Si_Ga near the a-Al2O3/a-InGaZnO4 interface, 0.3 Å into the amorphous InGaZnO4 from interface 2, at a site bonded to 5 O; HSE06 (remark: one site in one model); net spin moment (charge state +3) 0.00 μB; length of the Si atom's shortest bond, to O (charge state +3) 1.602 Å; intrinsic atomic orbital (IAO) charge of the Si atom (charge state +3) 1.77 e
interfacial O-vacancy–2H complex at the Al2O3/In0.5Ga0.5As(001) interface with As termination, 1.0 Å into the amorphous Al2O3 from interface 1, the upper As-terminated (001) face of In0.5Ga0.5As against Al2O3; HSE06 (remark: one site in one model; the passivant doesn't stay bonded at the defect); net spin moment (charge state +2) 0.00 μB
a Ga vacancy near the interface of pseudomorphic Al0.5Ga0.5N on GaN(0001), 4.2 Å into the GaN from interface 2, the N face, (000-1), of GaN against Al0.5Ga0.5N, at a site bonded to 4 N; HSE06 (remark: one site in one model; the defect moves or rebonds away from this site); net spin moment (charge state +4) 1 μB; shortest distance across the vacancy, N-N (charge state +4) 1.43 Å; largest Hirshfeld spin of one atom, on N (charge state +4) 0.42 μB
interstitial O near the interface of HfO2/SiO2 on Si0.75Ge0.25(001) strained to Si, 6.6 Å into the Si0.75Ge0.25 from interface 4, the lower (001) face of Si0.75Ge0.25 against SiO2, bonded to 2 Si at charge 0; HSE06 (remark: one site in one model); net spin moment (charge state 0) 0.00 μB; length of the O atom's shortest bond, to Si (charge state 0) 1.615 Å; intrinsic atomic orbital (IAO) charge of the O atom (charge state 0) -0.92 e
O vacancy close to the o-HfO2(100)/a-Al2O3 heterointerface, 1.3 Å into the amorphous Al2O3 from interface 1, at a site bonded to 3 Al; HSE06 (remark: one site in one model); net spin moment (charge state +1) 1 μB; shortest distance across the vacancy, Al-Al (charge state +1) 3.38 Å; largest Hirshfeld spin of one atom, on Al (charge state +1) 0.46 μB
B_C substituent at a C dangling-bond site with three Si back-bonds near the Al2O3/4H-SiC(0001) interface, 1.1 Å into the 4H-SiC from interface 2, the C face, (000-1), of 4H-SiC against Al2O3; HSE06 (remark: one site in one model); net spin moment (charge state +2) 0.00 μB; length of the B atom's shortest bond, to Si (charge state +2) 1.918 Å; intrinsic atomic orbital (IAO) charge of the B atom (charge state +2) -0.47 e
C substituting for O together with added F near the amorphous SiO2/amorphous InGaZnO4 interface (structural model 2), 3.7 Å into the amorphous InGaZnO4 from interface 1; HSE06 (remark: one site in one model); net spin moment (charge state +1) 0.00 μB
N_3≡Mg configuration, Mg substituting for the dangling-bond Ga, near the interface of Si3N4 on the polar GaN faces, 0.6 Å into the GaN from interface 1, the Ga face, (0001), of GaN against Si3N4; HSE06 (remark: one site in one model); net spin moment (charge state -1) 1 μB; length of the Mg atom's shortest bond, to N (charge state -1) 2.037 Å; intrinsic atomic orbital (IAO) charge of the Mg atom (charge state -1) 1.57 e; largest Hirshfeld spin of one atom, on Si (charge state -1) 0.38 μB